First-principles data

rev-vdW-DF2 predicts that Ru(CH3C(O)CC(CH3)O)(acac) adsorbed on Ru/Si-terminated CsCl-type RuSi(110) (acac: acetylacetonate) has a q_Bader(ads) of -1.88 e, a Δφ on adsorption at 1.7 nm² per adsorbate of -0.88 eV and a highest adsorbate normal-mode frequency (harmonic approximation) of 3060 cm-1.
DFT-PBEsol predicts that (Gd, Ta) co-doped monoclinic HfO2 (P21/c) with 6.25% Gd and 6.25% Ta on the cation sites (stress-free, one quasi-random Hf28Gd2Ta2O64 cell) has a tr(ε^S)/3 (static, relative) of 19.0, a lowest principal clamped static permittivity ε^S of 15.4, an intermediate principal clamped static permittivity ε^S of 19.8 and a greatest principal value of the static relative permittivity tensor at zero strain change of 21.8.
DFT-r2SCAN gives an O atom (bonded to 1 Ga and 2 Zn; to 2 Ga and 2 Zn without the defect; 2.13 Å from the defect) at an O vacancy (charge 0; the missing O was bonded to 2 In, 1 Ga and 1 Zn; nearest metals Zn at 1.5 Å, In at 1.9 Å, Ga at 2.1 Å, In at 3.0 Å and Ga at 3.6 Å) in melt-quenched amorphous InGaZnO4 (quench rate 3 K/ps) (remark: not checked against measurements; a learned potential made the glass; includes a lasting rearrangement of the glass; with the core hole its sign may differ) an initial-state chemical shift of the O 1s binding energy from its mean in the defect-free film of -0.10 eV and a ΔEB(O 1s, initial state) with respect to the same site in the defect-free cell of -0.14 eV.
transition-state theory with Eckart tunneling on PW6B95-D3(BJ)//ωB97X-D3(BJ) gives the gas-phase reaction SiCl(CH3)3 + SiH3OSiOSiH3 → Si(CH3)3(SiCl(OSiH3)2) (second reactant: a molecular model of a twofold Si, which is a silylene; surface modeled: silica) (remark: not checked against measurements) a decadic logarithm of the reaction rate constant in cm³ per molecule per second at 100 °C in the high-pressure limit of -23.6, a decadic logarithm of the reaction rate constant in cm³ per molecule per second at 200 °C in the high-pressure limit of -21.9, a decadic logarithm of the reaction rate constant in cm³ per molecule per second at 300 °C in the high-pressure limit of -20.8 and a decadic logarithm of the reaction rate constant in cm³ per molecule per second at 400 °C in the high-pressure limit of -20.0.